Computed values

HSE06 run on o-hafnium oxide (Pca21, orthorhombic), F-for-O substitution, in its lowest form at each charge (remark: not checked against measurements) finished: change in formation energy at a hydrostatic volume change of -1.5% (charge -1, Fermi level at the valence band top) = 90 meV, change in formation energy at a hydrostatic volume change of +1.5% (charge -1, Fermi level at the valence band top) = -94 meV, change in formation energy at -2% biaxial strain in the (001) plane (charge -1, Fermi level at the valence band top) = -102 meV, change in formation energy at +2% biaxial strain in the (001) plane (charge -1, Fermi level at the valence band top) = -29 meV, change in formation energy at -1% strain under uniaxial stress along [100] (charge -1, Fermi level at the valence band top) = -25 meV, change in formation energy at +1% strain under uniaxial stress along [100] (charge -1, Fermi level at the valence band top) = 13 meV
HSE06 run on aluminum nitride, Ti-for-Al substitution, in its lowest form at each charge (remark: not checked against measurements) finished: change in formation energy at a hydrostatic volume change of -1.5% (charge +1, Fermi level at the valence band top) = 55 meV, change in formation energy at a hydrostatic volume change of +1.5% (charge +1, Fermi level at the valence band top) = -52 meV, change in formation energy at -2% biaxial strain in the (001) plane (charge +1, Fermi level at the valence band top) = -15 meV, change in formation energy at +2% biaxial strain in the (001) plane (charge +1, Fermi level at the valence band top) = 9 meV, change in formation energy at -1% strain under uniaxial stress along [100] in the most favourable orientation (charge +1, Fermi level at the valence band top) = -8 meV, change in formation energy at +1% strain under uniaxial stress along [100] in the most favourable orientation (charge +1, Fermi level at the valence band top) = 4 meV